First-principles data

With PBEsol, we obtain for PtNi4CuAl6 in Pm a formation energy per atom of -0.66 eV atom⁻¹.
Calculations on MgBe3O4 in No. 6 with PBE (remark: doubtful: it includes the strain energy of another functional's geometry) yield a formation energy per atom of -2.56 eV atom⁻¹.
With PBE, we obtain for Pt2SnTiS8 in No. 12 a formation energy per atom of -0.54 eV atom⁻¹.
With r²SCAN, we obtain for WTiN2 in No. 156 (remark: doubtful: it includes the strain energy of another functional's geometry) a formation energy per atom of -0.88 eV atom⁻¹.
With PBE, we obtain for Y2GeSiO7 in Cm a formation energy per atom of -2.89 eV atom⁻¹.
With PBE+U, we obtain for cobalt tellurite in No. 62 a formation energy per atom of -1.41 eV atom⁻¹.
Calculations on AlIn2Sb3 in No. 8 (ordered Cm structure with 44% unlike-atom pairs) with PBEsol yield a formation energy per atom of -0.08 eV atom⁻¹.
With r²SCAN, we obtain for Ti3NbO8 in No. 65 (remark: doubtful: it includes the strain energy of another functional's geometry) a formation energy per atom of -3.16 eV atom⁻¹.
Calculations on NbMo3O8 in Cmmm with PBEsol yield a formation energy per atom of -2.20 eV atom⁻¹.
With PBE, we obtain for Ca3GeP in No. 221 a formation energy per atom of -0.59 eV atom⁻¹.
Calculations on Ga6P5As in No. 156 with PBEsol yield a formation energy per atom of -0.38 eV atom⁻¹.
With LDA, we obtain for AlGa3PAs3 in No. 8 (remark: doubtful: it includes the strain energy of another functional's geometry) a formation energy per atom of -0.36 eV atom⁻¹.
Calculations on NiPtRu2Ge4 in No. 6 with MACE-MPA-0+D3(BJ) (machine-learned potential) yield a formation energy per atom of -0.40 eV atom⁻¹.
With PET-OMat-S (machine-learned potential), we obtain for Ag3Cu3Al2 in R-3m a formation energy per atom of -0.05 eV atom⁻¹.
With PET-MAD-S 1.6 (machine-learned potential), we obtain for In5B3N8 in No. 35 a formation energy per atom of -0.05 eV atom⁻¹.
Calculations on ScInTl2F6 in No. 225 with PBEsol yield a formation energy per atom of -2.53 eV atom⁻¹.
Calculations on Sn2VSe6 in No. 164 with LDA (remark: doubtful: it includes the strain energy of another functional's geometry) yield a formation energy per atom of -0.41 eV atom⁻¹.
With MACE-MPA-0 (machine-learned potential), we obtain for Ca3Cu8 in Im-3m a formation energy per atom of -0.12 eV atom⁻¹.
Calculations on aluminium phosphate in No. 62 with r²SCAN yield a formation energy per atom of -2.86 eV atom⁻¹. Experimentally, AlPO4 (berlinite, P3121) has a formation enthalpy of -1733.4 kJ/mol (298.15 K).
Calculations on GaSc3O6 in No. 155 (ordered R32 structure with 50% unlike-atom pairs) with MACE-MPA-0 (machine-learned potential) yield a formation energy per atom of -3.22 eV atom⁻¹.
With r²SCAN, we obtain for HgGeF6 in No. 123 (remark: doubtful: it includes the strain energy of another functional's geometry) a formation energy per atom of -1.93 eV atom⁻¹.
With MACE-MPA-0 (machine-learned potential), we obtain for Re2S2SeTe in No. 156 (remark: doubtful: it includes the strain energy of another functional's geometry) a formation energy per atom of -0.09 eV atom⁻¹.
With PBE, we obtain for magnesium ferrite in No. 141 a formation energy per atom of -1.62 eV atom⁻¹. In the lab, MgFe2O4 (magnesioferrite, cubic, Fd-3m) shows a formation enthalpy of -1430 kJ/mol (298 K).
With PBE, we obtain for In2NP in No. 26 a formation energy per atom of 0.02 eV atom⁻¹.
With SevenNet-0 (machine-learned potential), we obtain for antiperovskite SnCa3O in No. 221 a formation energy per atom of -1.67 eV atom⁻¹.
Calculations on Ta3Mo3Si2C4 in P3m1 with PBEsol yield a formation energy per atom of -0.42 eV atom⁻¹.
Calculations on Ge2Ga2Te5 in P-3m1 with optB88-vdW (remark: doubtful: it includes the strain energy of another functional's geometry) yield a formation energy per atom of -0.15 eV atom⁻¹.
Calculations on Ga4Ag in No. 187 with PBEsol yield a formation energy per atom of 0.01 eV atom⁻¹.
With PBEsol, we obtain for Ge3N2P2 in No. 11 a formation energy per atom of 0.17 eV atom⁻¹.
Calculations on hafnium(IV) nitride in No. 220 with SevenNet-l3i5 (machine-learned potential) yield a formation energy per atom of -1.53 eV atom⁻¹.
With PBE, we obtain for NbHfO4 in No. 115 a formation energy per atom of -2.91 eV atom⁻¹.
Calculations on Cd5S2Se2Te in No. 119 with PET-OMat-S (machine-learned potential) yield a formation energy per atom of -0.59 eV atom⁻¹.